Calculations on interstitial H in amorphous In-W oxide (In:W = 5:1) with HISS (remark: a learned potential made the glass; not checked against measurements; in r2SCAN it would probably ionise first at some sites) yield a standard deviation over sites of the lowest single-hop barrier (charge -1, from H on metal to a hydroxyl) of 0.48 eV and a standard deviation over sites of the lowest single-hop barrier (charge -1, H moves among the metals) of 0.25 eV.
With HISS, we obtain for an O vacancy holding one H in amorphous In-Sb oxide (In:Sb = 5:1) (remark: a learned potential made the glass; not checked against measurements; in r2SCAN it would probably ionise first at some sites) a standard deviation over sites of the lowest single-hop barrier (charge +1, from H on metal to a hydroxyl) of 0.64 eV and a standard deviation over sites of the lowest single-hop barrier (charge +1, H moves among the metals) of 0.67 eV.
With HISS, we obtain for Cl on O's site in amorphous In-Ga oxide (In:Ga = 1:2) (remark: a learned potential made the glass; not checked against measurements; a lower hop is often missed; one hop doesn't show how mobile it is) a standard deviation over sites of the lowest single-hop barrier (charge +1, Cl moves to another place) of 0.97 eV.
Calculations on interstitial O in non-crystalline In-Zn oxide of metal ratio In:Zn = 1:5 with DD-PBE0 (remark: a learned potential made the glass; not checked against measurements; it may sooner change its charge at most sites; a lower hop is often missed) yield a standard deviation over sites of the lowest single-hop barrier (charge -2, the spare oxide ion moves on) of 0.39 eV and a standard deviation over sites of the lowest single-hop barrier (charge 0, the O-O bond passes to another pair of O) of 0.22 eV.